Simulation summary

formation of adsorbed Cp and H from adsorbed cyclopentadiene on the NbSi2(10-12) slab terminated by silicon
functional: harmonic transition-state theory on rev-vdW-DF2
remark: this method missed its lab check on barriers; the surface itself rearranges
base-10 logarithm of the forward reaction rate constant in s⁻¹ at 200 °C: 4.5
base-10 logarithm of the forward reaction rate constant in s⁻¹ at 300 °C: 6.2
base-10 logarithm of the forward reaction rate constant in s⁻¹ at 400 °C: 7.4
log10 of the site-normalized backward rate constant in s⁻¹ at unit coverages, 300 °C: 4.6
log10 of the reactive sticking coefficient at 300 °C: -0.6

CHOH* → COH* + H* on Mo(111)
functional: harmonic transition-state theory on RPBE//rev-vdW-DF2
base-10 logarithm of the forward reaction rate constant in s⁻¹ at 200 °C: 9.0
base-10 logarithm of the forward reaction rate constant in s⁻¹ at 300 °C: 9.8
base-10 logarithm of the forward reaction rate constant in s⁻¹ at 400 °C: 10.3
log10 of the site-normalized backward rate constant in s⁻¹ at unit coverages, 300 °C: 5.2

ligand detachment step on Al3Ti(110) with Al termination (Ti(CH3C(CH2)CH3)Cl3* → TiCl3* + CH3C(CH2)CH3*)
functional: harmonic transition-state theory on r2SCAN+rVV10//rev-vdW-DF2
remark: the same calculation in rev-vdW-DF2 missed its lab check on barriers; may include the slab's own magnetism; the barrier may be far too high, as the path may not begin at the reactant's lowest pose
base-10 logarithm of the forward reaction rate constant in s⁻¹ at 200 °C: 8.7
base-10 logarithm of the forward reaction rate constant in s⁻¹ at 300 °C: 9.6
base-10 logarithm of the forward reaction rate constant in s⁻¹ at 400 °C: 10.3
log10 of the site-normalized backward rate constant in s⁻¹ at unit coverages, 300 °C: 8.0

reaction CoCp(CO)2* → CoCp(CO)* + CO* on Si-terminated CoSi2(111)
functional: harmonic transition-state theory on RPBE//rev-vdW-DF2
base-10 logarithm of the forward reaction rate constant in s⁻¹ at 200 °C: 2.2
base-10 logarithm of the forward reaction rate constant in s⁻¹ at 300 °C: 4.1
base-10 logarithm of the forward reaction rate constant in s⁻¹ at 400 °C: 5.4
log10 of the site-normalized backward rate constant in s⁻¹ at unit coverages, 300 °C: -4.4
log10 of the reactive sticking coefficient at 300 °C: -15.3

SiFCH3* → SiCH3* + F* on W(110)
functional: harmonic transition-state theory on r2SCAN+rVV10//rev-vdW-DF2
remark: the same calculation in rev-vdW-DF2 missed its lab check on barriers
base-10 logarithm of the forward reaction rate constant in s⁻¹ at 200 °C: 11.8
base-10 logarithm of the forward reaction rate constant in s⁻¹ at 300 °C: 12.0
base-10 logarithm of the forward reaction rate constant in s⁻¹ at 400 °C: 12.1
log10 of the site-normalized backward rate constant in s⁻¹ at unit coverages, 300 °C: 6.3

CH3CH2CH2CH2* → CH3CH2CH2CH* + H* on Ni(111)
functional: harmonic transition-state theory on RPBE//rev-vdW-DF2
base-10 logarithm of the forward reaction rate constant in s⁻¹ at 200 °C: 9.4
base-10 logarithm of the forward reaction rate constant in s⁻¹ at 300 °C: 10.1
base-10 logarithm of the forward reaction rate constant in s⁻¹ at 400 °C: 10.6
log10 of the site-normalized backward rate constant in s⁻¹ at unit coverages, 300 °C: 7.3

surface reaction CHCO_ads → CHC_ads + O_ads on Rh(111) with 6.0 × 10¹⁴ cm⁻² of preadsorbed O, 1.01 nm² of surface per periodic cell
functional: harmonic transition-state theory on rev-vdW-DF2
remark: this method missed its lab check on clean surfaces' barriers; the barrier may be too high, as the path starts above the reactants' lowest state; the layer rearranges into a higher form than its reference, and a lower one may exist
base-10 logarithm of the forward reaction rate constant in s⁻¹ at 200 °C: -13.9
base-10 logarithm of the forward reaction rate constant in s⁻¹ at 300 °C: -9.3
base-10 logarithm of the forward reaction rate constant in s⁻¹ at 400 °C: -6.0
log10 of the site-normalized backward rate constant in s⁻¹ at unit coverages, 300 °C: 0.0

cyclo[C(C(CH2)(CH3))CHCHC(CH3)CHCH]* + O* → cyclo[C(C(CH)(CH3))CHCHC(CH3)CHCH]* + OH* on Ru(10-11)
functional: harmonic transition-state theory on optB88-vdW//rev-vdW-DF2
remark: the same calculation in rev-vdW-DF2 missed its lab check on barriers
200 °C forward rate constant per site at unit coverages, log10(k/s⁻¹): -0.6
300 °C forward rate constant per site at unit coverages, log10(k/s⁻¹): 1.8
400 °C forward rate constant per site at unit coverages, log10(k/s⁻¹): 3.5
log10 of the site-normalized backward rate constant in s⁻¹ at unit coverages, 300 °C: 4.6

the reaction SiCl2SiCl3* → SiCl3* + SiCl2* on Si-terminated TiSi(210) (axes b < c < a)
functional: harmonic transition-state theory on RPBE//rev-vdW-DF2
remark: an earlier saddle may be higher
base-10 logarithm of the forward reaction rate constant in s⁻¹ at 200 °C: 2.9
base-10 logarithm of the forward reaction rate constant in s⁻¹ at 300 °C: 4.5
base-10 logarithm of the forward reaction rate constant in s⁻¹ at 400 °C: 5.7
log10 of the site-normalized backward rate constant in s⁻¹ at unit coverages, 300 °C: 2.0

reaction Zr(CH2)* → Zr* + CH2* on Si-terminated ZrSi2(021) (axes c < a < b)
functional: harmonic transition-state theory on r2SCAN+rVV10//rev-vdW-DF2
remark: the same calculation in rev-vdW-DF2 missed its lab check on barriers
base-10 logarithm of the forward reaction rate constant in s⁻¹ at 200 °C: 3.0
base-10 logarithm of the forward reaction rate constant in s⁻¹ at 300 °C: 4.8
base-10 logarithm of the forward reaction rate constant in s⁻¹ at 400 °C: 6.0
log10 of the site-normalized backward rate constant in s⁻¹ at unit coverages, 300 °C: 4.4

CHCHCHCHCH* → CHCHCHCHC* + H* on Co(0001)
functional: harmonic transition-state theory on optB88-vdW//rev-vdW-DF2
remark: the same calculation in rev-vdW-DF2 missed its lab check on barriers
base-10 logarithm of the forward reaction rate constant in s⁻¹ at 200 °C: 10.5
base-10 logarithm of the forward reaction rate constant in s⁻¹ at 300 °C: 11.1
base-10 logarithm of the forward reaction rate constant in s⁻¹ at 400 °C: 11.4
log10 of the site-normalized backward rate constant in s⁻¹ at unit coverages, 300 °C: 8.7

elementary step MoCl5* + SiI3* → MoCl4* + SiClI3* on Si-terminated tetragonal MoSi2(112)
functional: harmonic transition-state theory on r2SCAN+rVV10//rev-vdW-DF2
remark: the same calculation in rev-vdW-DF2 missed its lab check on barriers; close to its periodic image, so may depend on the cell's size; a much lower path may exist; only an estimate, as no saddle converged; further bonds break past the saddle
200 °C forward rate constant per site at unit coverages, log10(k/s⁻¹): -2.1
300 °C forward rate constant per site at unit coverages, log10(k/s⁻¹): 0.3
400 °C forward rate constant per site at unit coverages, log10(k/s⁻¹): 2.0

the reaction HN(CH3)2* → CH3NHCH2* + H* on Cu(111)
functional: harmonic transition-state theory on rev-vdW-DF2
remark: this method missed its lab check on barriers
base-10 logarithm of the forward reaction rate constant in s⁻¹ at 200 °C: 1.5
base-10 logarithm of the forward reaction rate constant in s⁻¹ at 300 °C: 3.6
base-10 logarithm of the forward reaction rate constant in s⁻¹ at 400 °C: 5.1
log10 of the site-normalized backward rate constant in s⁻¹ at unit coverages, 300 °C: 10.2
log10 of the reactive sticking coefficient at 300 °C: -6.2

decomposition of adsorbed CoH(PF2)(PF3) to adsorbed CoH(PF2) and adsorbed PF3 on Al/Co-terminated CoAl(110)
functional: harmonic transition-state theory on RPBE//rev-vdW-DF2
remark: an earlier saddle may be higher
base-10 logarithm of the forward reaction rate constant in s⁻¹ at 200 °C: 1.6
base-10 logarithm of the forward reaction rate constant in s⁻¹ at 300 °C: 3.5
base-10 logarithm of the forward reaction rate constant in s⁻¹ at 400 °C: 4.8
log10 of the site-normalized backward rate constant in s⁻¹ at unit coverages, 300 °C: 3.3

reaction Al(CH3CH(CH2)CH3)2(CH2CHCH2)* → Al(CH3CH(CH2)CH3)(CH2CHCH2)* + CH3CH(CH2)CH3* on Al/Rh-terminated RhAl(110)
functional: harmonic transition-state theory on r2SCAN+rVV10//rev-vdW-DF2
remark: the same calculation in rev-vdW-DF2 missed its lab check on barriers; a bond is so stretched that an adsorbate may be little more than its pieces; no saddle was found on the path
base-10 logarithm of the forward reaction rate constant in s⁻¹ at 200 °C: 11.2
base-10 logarithm of the forward reaction rate constant in s⁻¹ at 300 °C: 11.6
base-10 logarithm of the forward reaction rate constant in s⁻¹ at 400 °C: 11.9

O atom transfer from adsorbed CFCCHC(CF2)O to the Al-terminated θ-CuAl2(001) surface, leaving CF2CCHCCF*
functional: harmonic transition-state theory on r2SCAN+rVV10//rev-vdW-DF2
remark: the same calculation in rev-vdW-DF2 missed its lab check on barriers
base-10 logarithm of the forward reaction rate constant in s⁻¹ at 200 °C: 2.9
base-10 logarithm of the forward reaction rate constant in s⁻¹ at 300 °C: 4.8
base-10 logarithm of the forward reaction rate constant in s⁻¹ at 400 °C: 6.2
log10 of the site-normalized backward rate constant in s⁻¹ at unit coverages, 300 °C: -6.6